First-principles data

Within r²SCAN+rVV10, a surface Al atom (bonded to 3 O, and to O of the adsorbate; 0.3 Å above the adsorbate-free surface's top heavy atom) beside intact adsorbed acetic acid on clean (0001)-oriented α-Al2O3 surface (areal coverage of 0.73 per square nanometer) (remark: at best metastable, as a reacted form is lower) is found to have a bonded Al–O distance of 1.72 Å and an aluminum–oxygen bond distance to the adsorbate of 1.87 Å.
Within r²SCAN+rVV10, an Al atom (in C4H10AlO; bonded to O and C, and to 2 Ru of the surface) of reacted AlMe2(OiPr) (split into C4H10AlO (on Al and Ru) and CH3 (on Ru)) on bare RuAl(110) (coverage 1.00 per nm²) (remark: other products may be lower) is found to have a bonded Al–O distance of 1.84 Å, a bonded Al–C distance of 1.96 Å, a length of the Al-Ru bond to the substrate of 2.53 Å and a z − z(top heavy atom of the adsorbate-free surface) of 2.0 Å.
Within r²SCAN+rVV10, an Al atom (in C4H10AlO4; bonded to O and C, and to 2 O of the surface) of the adsorbed product of the step O-AlMe(OiPr)* + O3 → O-AlMe(OCMe2-OOOH)* (earlier: AlMe2(OiPr) monomer binds at O-H and loses Me as CH4) on α-cristobalite SiO2(101) with 4.9 single silanols per nm² (coverage 0.61 per nm²) (remark: the product may have lower forms) is found to have a bonded Al–O distance of 1.76 Å, a bonded Al–C distance of 1.94 Å, a closest Al–O contact distance to the surface of 1.73 Å, a longest adsorbate–surface Al–O bond of 1.96 Å and a z − z(top heavy atom of the adsorbate-free surface) of 0.9 Å.
Within r²SCAN+rVV10, an Al atom (bonded to 6 O) of gaseous tris(acetylacetonato)aluminium (Al(acac)3) (single molecule in vacuum) is found to have a bonded Al–O distance of 1.88 Å.
The aluminum–aluminum complex (Al_Si–Al_Si) in Si2N2O (Cmc2_1) (charge state -1, C1 symmetry) was studied in RPBE at r²SCAN's lattice, where its length of the defect's Al-O bond equals 1.720 Å.